Simulation summary

Task: estimate the DFT (r2SCAN) result for Ru at the Σ3 symmetric tilt boundary with (111) boundary plane and [1-10] tilt axis in fcc Cu (solute coverage of one atom per 0.66 nm²) (remark: only its sign was checked against measurements).
Answer: Rice-Wang change in work of separation per solute atom, solute at its most stable site on either fracture surface (negative if embrittling) 0.09 eV and work of separation with solute minus that without, per area (solute at the most stable site of either fracture surface) 0.02 J m⁻²

Task: estimate the RPBE result for Si at the Σ3 (112)[1-10] symmetric tilt grain boundary in bcc Mo (one solute atom per 0.73 nm²) (remark: only its sign in r2SCAN was checked against measurements).
Answer: Rice-Wang change in work of separation per solute atom, solute at its most stable site on either fracture surface (negative if embrittling) -1.13 eV

Task: estimate the RPBE result for F at the Σ3 symmetric tilt boundary with (111) boundary plane and [1-10] tilt axis in fcc Rh (solute coverage of one atom per 0.75 nm²) (remark: only its sign in r2SCAN was checked against measurements).
Answer: Rice-Wang change in work of separation per solute atom, solute at its most stable site on either fracture surface (negative if embrittling) -3.45 eV

Task: estimate the RPBE result for W in hcp Ru at the symmetric tilt grain boundary with boundary plane (11-24) and rotation axis [1-100] (solute coverage of one atom per 0.65 nm²) (remark: only its sign in r2SCAN was checked against measurements).
Answer: Rice-Wang change in work of separation per solute atom, solute at its most stable site on either fracture surface (negative if embrittling) -0.16 eV

Q: What does DFT (PBEsol) give for Si at the coincidence boundary between Mo (001) and TiN (001) (Γ = 1/0.79 atoms/nm², 8:9 interface supercell, twisted by 45°, TiN lattice strained -0.7% and -0.7%) (remark: the same calculation in r2SCAN missed its lab check; an idealized interface, with no sites tried inside the TiN)?
A: The ΔW_sep per solute atom (Rice-Wang), solute on the TiN fracture surface, negative for embrittlement is 3.15 eV.